Q: What does hybrid DFT (HSE06) give for Ag4CuAuV2Te8 (space group I-4m2)?
A: The absorption edge at α = 10 μm⁻¹ is 2.021 eV, the power reflection coefficient at 589 nm is 40.42 %, the optical constant n at 589 nm is 4.292, the imaginary part of the refractive index at 589 nm is 0.901, the optical constant n at 193 nm is 2.111 and the imaginary part of the refractive index at 193 nm is 1.313.

Task: estimate the AM05 result for cubic Laves phase YbCo2 (remark: 4f moments left out).
Answer: electronic DOS in a window of about ±0.4 eV centered on the Fermi energy 1.236 states/eV per atom, spin polarization near the Fermi level -60.38 % and maximum local spin moment 1.337 μB

Q: What does DFT-PBEsol give for L12 Pt3In (space group Pm-3m, no. 221)?
A: The electronic DOS in a window of about ±0.4 eV centered on the Fermi energy is 0.669 states/eV per atom.

Q: What does DFT-PBEsol give for Mo3Cr4 (space group I4/mmm, no. 139)?
A: The electronic DOS in a window of about ±0.2 eV centered on the Fermi energy is 0.755 states/eV per atom, the shear modulus (VRH average) is 110.9 GPa, the Hill Young's modulus E_H is 293.0 GPa, the elastic modulus C11 is 475.9 GPa, the elastic modulus C12 is 152.4 GPa and the elastic modulus C13 is 181.3 GPa.